formula; space group; method; result
orthorhombic Rb2TeSe2; Cmc21; r2SCAN+rVV10; "mh* (∥ c) 1.0 mₑ; hole eff. mass (a direction) 1.2 mₑ; effective mass of holes in the b direction 2.0 mₑ"
Na2Pt(OH)6; P-3; r2SCAN+rVV10; "m* of holes parallel to the (001) plane 5.9 mₑ; mh* (∥ c) 2.0 mₑ"
orthorhombic C7H8S3; P212121; r2SCAN+rVV10; "hole eff. mass (a direction) 4.8 mₑ; mh* (∥ c) 7.0 mₑ; effective mass of holes in the b direction 12 mₑ"
rhombohedral Rb2K2ZnBi2; R-3m; r2SCAN+rVV10; "m* of holes parallel to the (001) plane 2.0 mₑ; mh* (∥ c) 3.3 mₑ"
monoclinic La5Tc2O12; C2/m; r²SCAN; "hole effective mass at 2° from the a axis 9.5 mₑ; effective mass of holes in the b direction 41 mₑ"
triclinic SrMgNi(PO4)2; P-1; r2SCAN+U; "mh* at 7° from [110] 4.9 mₑ; hole effective mass at 8° from the normal to the ab plane 21 mₑ; mh* at 17° from [1−10] 38 mₑ"
NaTl2NbSe4; I-4; r2SCAN+rVV10; "m* of holes parallel to the (001) plane 2.6 mₑ; mh* (∥ c) 4.1 mₑ"
Cu2TiS3; Cc; r²SCAN; "hole mass 4° off the bc-plane normal 0.85 mₑ; effective mass of holes in the b direction 1.4 mₑ; hole effective mass at 4 degrees from the crystallographic c direction 2.3 mₑ"